Calculated properties

PtCu6 [R-3] by rMS-RPBEl -> volume 12.1 Å³/atom